Calculations on La3Al4Sn2 (space group C2/m) with optB88-vdW yield an electronic density of states near the Fermi level (within about 0.4 eV) of 0.408 states/eV per atom.
With DFT (r2SCAN), we obtain for a (110) slab of tetragonal ZnHfN2 (space group I-42d, No. 122) (film 9.9 angstroms in thickness) a surface energy of 1.83 J m⁻².
Calculations on triclinic MgGaAlS3Te (space group P1, No. 1) with hybrid DFT (HSE06) yield a calculated Eg of 3.21 eV.
Calculations on a (101) slab of tetragonal ZrMnGe2 (space group P4/nmm, No. 129) (film 10.4 angstroms in thickness) with DFT (PBEsol) yield an electronic density of states near the Fermi level (within about 0.2 eV) of 0.634 states/eV per atom, a spin polarization near the Fermi level of -16.29 % and a highest spin magnetic moment among all atomic sites of 2.838 Bohr magnetons.
Calculations on a silicon dopant on an antimony site (Si(Sb)) (site 2 of 3) in rhombohedral ordered GaP0.25Sb0.75 (space group R3m, No. 160) (1 out of 12) with r2SCAN+SOC yield an electronic density of states near the Fermi level (within about 0.4 eV) of 0.124 states/eV per atom.
With DFT (PBEsol), we obtain for a chromium dopant on a germanium site (Cr(Ge)) (6-fold site) in post-titanite CaGe2O5 (1 out of 8) a net magnetic moment of the simulation cell (spin only) of 2 Bohr magnetons and a highest spin magnetic moment among all atomic sites of 1.704 Bohr magnetons.
With HISS+SOC, we obtain for a (010) slab of orthorhombic ordered LaP0.8As0.2 (space group Immm, No. 71) (film 12.0 angstroms in thickness) a calculated Eg of 0.29 eV.
With DFT (PBEsol), we obtain for a gold dopant on a titanium site (Au(Ti)) in tistarite (Ti2O3) (6.25% Au substitution) (remark: doubtful: the average over energy may be far from the value at the Fermi level itself, and can even change the other way) an electronic density of states near the Fermi level (within about 0.4 eV) of 0.517 states/eV per atom.
Calculations on the (100) surface of SrLaGaO4 (space group I4mm) (5.8 Å film) with HSE12 yield a VBM depth below vacuum of 5.29 eV.
With hybrid DFT (HSE06), we obtain for a (110) slab of orthorhombic Cu2SiO3 (space group Cmc21, No. 36) (film 4.7 angstroms in thickness) an electron affinity χ of 3.99 eV.
With DFT (PBEsol), we obtain for ZrTiNb2N4 (space group P3m1) an electronic density of states near the Fermi level (within about 0.4 eV) of 0.335 states/eV per atom.
Calculations on trigonal La2Al2PbGe3 (space group P3m1, No. 156) with DFT (PBEsol) yield a volume of 24.3 Å³/atom.
Calculations on trigonal Hf2ZrS4Te2 (space group P-3m1, No. 164) with r2SCAN+D3(BJ)-ATM yield an electronic density of states near the Fermi level (within about 0.4 eV) of 0.212 states/eV per atom.
Calculations on tetragonal Co3CuAl4 (space group P4/mmm, No. 123) with MACE-MPA-0 (machine-learned potential) yield an arithmetic mean of the Voigt and Reuss shear moduli of 88.69 GPa, an E_VRH of 227.1 GPa, an elastic stiffness constant C11 of 262.2 GPa, an elastic stiffness constant C12 of 124.0 GPa, an elastic stiffness constant C13 of 137.9 GPa and an elastic stiffness constant C33 of 227.0 GPa.
Calculations on a (110) slab of B2 TiRu (film 10.8 angstroms in thickness) with DFT (r2SCAN) yield an avg. NN distance rNN of 2.604 angstrom, a film thickness measured between the outermost atomic centers of 8.717 angstrom and a min. internuclear distance of 2.526 angstrom.
With DFT (r2SCAN), we obtain for a (001) slab of InVO4-V (film 4.9 angstroms in thickness) an electron affinity χ of 5.33 eV.
With DFT (r2SCAN), we obtain for a cadmium dopant on a copper site (Cd(Cu)) in rhombohedral beta-CuCNS (25% Cd substitution) (remark: doubtful) a net magnetic moment of the simulation cell (spin only) of 0.440 Bohr magnetons and a highest spin magnetic moment among all atomic sites of 0.076 Bohr magnetons.
With r2SCAN+SOC, we obtain for a barium dopant on a lanthanum site (Ba(La)) in monoclinic LaRuSi2 (space group P21/m, No. 11) (1 out of 8) (remark: doubtful: it includes the strain energy of another functional's geometry) a substitutional energy of 1.74 eV.
Calculations on the (101) surface of Ba5CaMg4 (space group P4/mmm) (16.7 Å film) with DFT (LDA) (remark: doubtful: it includes the strain energy of another functional's geometry) yield a surface energy of 0.77 J m⁻².
With DFT (PBEsol), we obtain for a (10-11) slab of rhombohedral Mo3N2 (space group R-3m, No. 166) (film 9.8 angstroms in thickness) an electronic density of states near the Fermi level (within about 0.2 eV) of 0.619 states/eV per atom.
With DFT (PBEsol), we obtain for a lead dopant on an indium site (Pb(In)) (site 7 of 7) in monoclinic In7AsSb6 (space group Cm, No. 8) (1 out of 21) an electronic density of states near the Fermi level (within about 0.4 eV) of 0.105 states/eV per atom.
With AM05, we obtain for a zirconium dopant on a titanium site (Zr(Ti)) in B11 TiAg (space group P4/nmm, No. 129) (1 out of 16) an electronic density of states near the Fermi level (within about 0.4 eV) of 0.590 states/eV per atom.
With GW (G0W0 from r2SCAN), we obtain for BaAgBiS3 (space group P21/m) a calculated Eg^dir of 1.881 eV.
With DFT (LDA), we obtain for a (100) slab of orthorhombic CoPSe (space group Pca21, No. 29) (film 11.0 angstroms in thickness) an electron affinity χ of 5.17 eV.
With optB86b-vdW, we obtain for a (110) slab of cubic PtGaGe (space group F-43m, No. 216) (film 6.3 angstroms in thickness) (remark: doubtful: it includes the strain energy of another functional's geometry) a surface energy of 1.10 J m⁻².
Calculations on triclinic Ga12Al9Ge2P19 (space group P1, No. 1) (small pair separation) with hybrid DFT (HSE06) (remark: doubtful: it includes the strain energy of another functional's geometry) yield a pair binding energy (negative = bound) of -0.660 eV.
With DFT (PBEsol), we obtain for a (010) slab of orthorhombic ordered Cd0.4Hg0.6S0.6Se0.4 (space group Imm2, No. 44) (film 4.2 angstroms in thickness) an electron affinity χ of 4.17 eV.
With hybrid DFT (HSE06), we obtain for a (110) slab of tetragonal CoPt8 (space group I4/mmm, No. 139) (film 5.8 angstroms in thickness) a calculated Eg of 0.00 eV.
Calculations on hexagonal La3CoGa3Ge2 (space group P-62m, No. 189) with DFT (r2SCAN) yield a calculated Eg of 0.00 eV.
Calculations on a (11-20) slab of trigonal CsRbPtC2 (space group P3m1, No. 156) (film 11.0 angstroms in thickness) with hybrid DFT (HSE06) yield a calculated Eg of 1.34 eV.
Calculations on orthorhombic Zr4Co (space group Ibam, No. 72) with DFT (PBEsol) yield an electronic density of states near the Fermi level (within about 0.2 eV) of 1.417 states/eV per atom.
Calculations on a (11-20) slab of rhombohedral CsTbS2 (space group R-3m, No. 166) (film 8.1 angstroms in thickness) with DFT (PBEsol) yield a highest spin magnetic moment among all atomic sites of 5.860 Bohr magnetons.